Computed values

Task: estimate the SevenNet-0 (machine-learned potential) result for FePtCu2 (I-4m2).
Answer: isotropic shear modulus μ (Hill approximation) 40.80 GPa, Hill Young's modulus EH 112.6 GPa, C11 203.0 GPa, C12 138.2 GPa, C13 140.8 GPa and C33 167.9 GPa

Task: estimate the DFT-PBEsol result for CsCdBiBr6 (P312).
Answer: isotropic shear modulus μ (Hill approximation) 4.04 GPa, Hill Young's modulus EH 10.88 GPa, C11 22.03 GPa, C12 12.30 GPa and C13 9.10 GPa

Task: estimate the PET-OMat-S (machine-learned potential) result for YScSi3Ge3 (C2/m).
Answer: isotropic shear modulus μ (Hill approximation) 47.36 GPa, Hill Young's modulus EH 118.4 GPa, ω_max(Γ) of the simulation cell 405.0 1/cm, alloy formation enthalpy from the C2/m parent compounds Y2Si3Ge3 and Sc2Si3Ge3 14.10 meV per atom, Hill-averaged Poisson ratio 0.250 and aggregate compressional wave velocity VP 5.456 km s⁻¹

Q: What does MACE-MPA-0 (machine-learned potential) give for Ba2Ti3Se8 (C2/m)?
A: The isotropic shear modulus μ (Hill approximation) is 10.96 GPa, the Hill Young's modulus EH is 29.78 GPa, the Hill-averaged Poisson ratio is 0.358, the aggregate compressional wave velocity VP is 3.264 km s⁻¹, the isotropic aggregate VS is 1.534 km s⁻¹ and the ΘD (elastic) is 167.7 K.

Task: estimate the PET-OMat-S (machine-learned potential) result for Sc3Ir2Ni (P4/mmm).
Answer: isotropic shear modulus μ (Hill approximation) 61.74 GPa, Hill Young's modulus EH 160.9 GPa, C11 222.5 GPa, C12 101.6 GPa, C13 98.76 GPa and C33 189.3 GPa

Q: What does PET-OMat-S (machine-learned potential) give for Mn4Al3GaGe4 (I4mm)?
A: The isotropic shear modulus μ (Hill approximation) is 57.13 GPa, the Hill Young's modulus EH is 147.4 GPa, the ω_max(Γ) of the simulation cell is 328.8 1/cm, the alloy formation enthalpy from the P4/nmm parent compounds MnGaGe and MnAlGe is 1.307 meV per atom, the Hill-averaged Poisson ratio is 0.290 and the aggregate compressional wave velocity VP is 5.620 km s⁻¹.

Q: What does DFT-PBEsol give for CuSi2P3 (Cm)?
A: The isotropic shear modulus μ (Hill approximation) is 56.29 GPa, the Hill Young's modulus EH is 143.3 GPa, the Hill-averaged Poisson ratio is 0.273, the aggregate compressional wave velocity VP is 7.362 km s⁻¹, the isotropic aggregate VS is 4.112 km s⁻¹ and the ΘD (elastic) is 523.2 K.

Task: estimate the CHGNet 0.3.0 (machine-learned potential) result for wurtzite CdO.
Answer: isotropic shear modulus μ (Hill approximation) 15.21 GPa, Hill Young's modulus EH 43.28 GPa, C11 110.2 GPa, C12 89.44 GPa, C13 78.91 GPa and C33 122.5 GPa

Task: estimate the PET-OMat-S (machine-learned potential) result for Al6B2N2As5P (P1).
Answer: isotropic shear modulus μ (Hill approximation) 51.44 GPa, Hill Young's modulus EH 128.8 GPa, ω_max(Γ) of the simulation cell 745.1 1/cm, alloy formation enthalpy from the Cm parent compounds Al3BNP3 and Al3BNAs3 -7.724 meV per atom, Hill-averaged Poisson ratio 0.252 and aggregate compressional wave velocity VP 6.468 km s⁻¹

Task: estimate the PET-OMat-S (machine-learned potential) result for Zr2Ti3C4N (Immm).
Answer: isotropic shear modulus μ (Hill approximation) 158.3 GPa, Hill Young's modulus EH 388.1 GPa, ω_max(Γ) of the simulation cell 629.3 1/cm, alloy formation enthalpy from the Immm parent compounds Ti5C4N and Zr5C4N 62.35 meV per atom, Hill-averaged Poisson ratio 0.226 and aggregate compressional wave velocity VP 8.839 km s⁻¹

Task: estimate the PET-OMat-S (machine-learned potential) result for Sr2ZnAl3 (Cm).
Answer: isotropic shear modulus μ (Hill approximation) 26.57 GPa, Hill Young's modulus EH 65.08 GPa, Hill-averaged Poisson ratio 0.225, aggregate compressional wave velocity VP 4.570 km s⁻¹, isotropic aggregate VS 2.723 km s⁻¹ and ΘD (elastic) 307.6 K

Q: What does PET-OMat-S (machine-learned potential) give for In3FeIr4O14 (R-3m)?
A: The isotropic shear modulus μ (Hill approximation) is 82.98 GPa, the Hill Young's modulus EH is 214.9 GPa, the ω_max(Γ) of the simulation cell is 715.4 1/cm, the Hill-averaged Poisson ratio is 0.295, the aggregate compressional wave velocity VP is 5.640 km s⁻¹ and the isotropic aggregate VS is 3.042 km s⁻¹.

Q: What does hybrid DFT (HSE06) give for α-RbN3 (I4/mcm)?
A: The isotropic shear modulus μ (Hill approximation) is 9.82 GPa, the Hill Young's modulus EH is 24.94 GPa, the C11 is 34.72 GPa, the C12 is 13.30 GPa, the C13 is 9.66 GPa and the C33 is 29.15 GPa.

Q: What does DFT-PBEsol give for LiRhS2 (P-3m1)?
A: The isotropic shear modulus μ (Hill approximation) is 41.10 GPa, the Hill Young's modulus EH is 104.3 GPa, the C11 is 176.4 GPa, the C12 is 62.80 GPa, the C13 is 41.24 GPa and the C33 is 86.15 GPa.

Q: What does MACE-MPA-0 (machine-learned potential) give for Sr3Pd2Ge4 (C2/m)?
A: The isotropic shear modulus μ (Hill approximation) is 25.44 GPa, the Hill Young's modulus EH is 65.37 GPa, the Hill-averaged Poisson ratio is 0.285, the aggregate compressional wave velocity VP is 3.885 km s⁻¹, the isotropic aggregate VS is 2.132 km s⁻¹ and the ΘD (elastic) is 241.2 K.

Task: estimate the DFT-PBEsol result for In2Ga3As3Sb2 (Cm).
Answer: isotropic shear modulus μ (Hill approximation) 30.34 GPa, Hill Young's modulus EH 76.96 GPa, Hill-averaged Poisson ratio 0.268, hardness (Vickers, empirical estimate) 4.581 GPa, aggregate compressional wave velocity VP 4.149 km s⁻¹ and isotropic aggregate VS 2.335 km s⁻¹

Q: What does PET-MAD-S 1.6 (machine-learned potential) give for Hf2Ti4BiSb (P-1)?
A: The isotropic shear modulus μ (Hill approximation) is 38.63 GPa, the Hill Young's modulus EH is 103.0 GPa, the ω_max(Γ) of the simulation cell is 278.0 1/cm, the alloy formation enthalpy from the Cmcm parent compounds HfTi2Sb and HfTi2Bi is 4.943 meV per atom, the Hill-averaged Poisson ratio is 0.334 and the aggregate compressional wave velocity VP is 4.119 km s⁻¹.

Q: What does DFT-PBEsol give for Gd3YSc4O12 (Pm)?
A: The isotropic shear modulus μ (Hill approximation) is 85.18 GPa, the Hill Young's modulus EH is 219.9 GPa, the ω_max(Γ) of the simulation cell is 655.1 1/cm, the maximum site-projected spin moment is 6.850 μ_B, the alloy formation enthalpy from the Pnma parent compounds GdScO3 and YScO3 is 0.334 meV per atom and the Hill-averaged Poisson ratio is 0.291.

Q: What does MACE-MPA-0 (machine-learned potential) give for WTiC2 (P31m)?
A: The isotropic shear modulus μ (Hill approximation) is 52.93 GPa, the Hill Young's modulus EH is 149.0 GPa, the C11 is 345.1 GPa, the C12 is 288.7 GPa, the C13 is 167.6 GPa and the C33 is 490.0 GPa.

Q: What does MACE-MPA-0 (machine-learned potential) give for Zr5NbB5 (C2/m)?
A: The isotropic shear modulus μ (Hill approximation) is 82.38 GPa, the Hill Young's modulus EH is 208.9 GPa, the ω_max(Γ) of the simulation cell is 469.5 1/cm, the Hill-averaged Poisson ratio is 0.268, the aggregate compressional wave velocity VP is 6.624 km s⁻¹ and the isotropic aggregate VS is 3.729 km s⁻¹.

Task: estimate the DFT (r2SCAN) result for CsAu3Se2 (C2/m).
Answer: isotropic shear modulus μ (Hill approximation) 5.29 GPa, Hill Young's modulus EH 13.92 GPa, Hill-averaged Poisson ratio 0.315, aggregate compressional wave velocity VP 1.590 km s⁻¹, isotropic aggregate VS 0.827 km s⁻¹ and ΘD (elastic) 87.21 K

Task: estimate the MACE-MPA-0 (machine-learned potential) result for Ni2AgCuIn8 (P422).
Answer: isotropic shear modulus μ (Hill approximation) 18.84 GPa, Hill Young's modulus EH 51.36 GPa, C11 97.78 GPa, C12 52.67 GPa, C13 44.69 GPa and C33 85.38 GPa

Q: What does MACE-MPA-0 (machine-learned potential) give for Hf3Zr3O2 (P1)?
A: The isotropic shear modulus μ (Hill approximation) is 57.51 GPa, the Hill Young's modulus EH is 153.4 GPa, the ω_max(Γ) of the simulation cell is 405.4 1/cm, the alloy formation enthalpy from the R-3c parent compounds Zr3O and Hf3O is 8.238 meV per atom, the Hill-averaged Poisson ratio is 0.334 and the aggregate compressional wave velocity VP is 4.840 km s⁻¹.

Task: estimate the PET-OMat-S (machine-learned potential) result for NiB4 (R-3m).
Answer: isotropic shear modulus μ (Hill approximation) 154.6 GPa, Hill Young's modulus EH 382.2 GPa, C11 384.6 GPa, C12 121.6 GPa, C13 165.1 GPa and C33 541.0 GPa

Q: What does EAM (force field) give for AuAl8 (I4/mmm)?
A: The isotropic shear modulus μ (Hill approximation) is 23.59 GPa, the Hill Young's modulus EH is 64.47 GPa, the C11 is 114.3 GPa, the C12 is 60.78 GPa, the C13 is 67.14 GPa and the C33 is 106.0 GPa.

Q: What does EAM (force field) give for Ni4Pt4Cu (I4/mmm)?
A: The isotropic shear modulus μ (Hill approximation) is 54.79 GPa, the Hill Young's modulus EH is 150.8 GPa, the C11 is 296.3 GPa, the C12 is 133.0 GPa, the C13 is 180.1 GPa and the C33 is 241.0 GPa.

Task: estimate the PET-OMAD-S+D3(BJ) (machine-learned potential) result for SrV2O6 (C2/m).
Answer: isotropic shear modulus μ (Hill approximation) 49.63 GPa, Hill Young's modulus EH 125.8 GPa, Hill-averaged Poisson ratio 0.268, aggregate compressional wave velocity VP 6.092 km s⁻¹, isotropic aggregate VS 3.431 km s⁻¹ and ΘD (elastic) 489.7 K

Task: estimate the DFT (r2SCAN) result for BeZn3Se4 (P-43m).
Answer: isotropic shear modulus μ (Hill approximation) 34.80 GPa, Hill Young's modulus EH 89.30 GPa, C11 98.85 GPa, C12 53.39 GPa, C44 46.32 GPa and Hill-averaged Poisson ratio 0.283

Task: estimate the hybrid DFT (HSE06) result for Ir4Bi3AsS4 (R3).
Answer: isotropic shear modulus μ (Hill approximation) 92.99 GPa, Hill Young's modulus EH 231.5 GPa, alloy formation enthalpy from the P213 parent compounds IrBiS and IrAsS 46.97 meV per atom, Hill-averaged Poisson ratio 0.245, aggregate compressional wave velocity VP 4.811 km s⁻¹ and isotropic aggregate VS 2.796 km s⁻¹

Q: What does DFT-PBEsol give for KTlCl2 (R3m)?
A: The isotropic shear modulus μ (Hill approximation) is 7.02 GPa, the Hill Young's modulus EH is 18.88 GPa, the C11 is 25.86 GPa, the C12 is 16.48 GPa and the C13 is 16.05 GPa.

Task: estimate the DFT-PBEsol result for Rb2LiRhBr6 (P-3m1).
Answer: isotropic shear modulus μ (Hill approximation) 4.87 GPa, Hill Young's modulus EH 12.85 GPa, C11 27.65 GPa, C12 8.78 GPa and C13 2.99 GPa

Q: What does DFT (r2SCAN) give for Na2PtSe2 (Cmc21)?
A: The isotropic shear modulus μ (Hill approximation) is 15.23 GPa, the Hill Young's modulus EH is 40.24 GPa, the Hill-averaged Poisson ratio is 0.321, the aggregate compressional wave velocity VP is 3.139 km s⁻¹, the isotropic aggregate VS is 1.611 km s⁻¹ and the ΘD (elastic) is 190.0 K.